DFT results

1. diffusion of the substitutional W–Al-vacancy pair along the Σ3 (111)[1-10] STGB of CsCl-type IrAl: DFT-r2SCAN (remark: not checked against measurements) segregation energy referenced to the identical defect in bulk IrAl (negative values favor segregation) -0.81 eV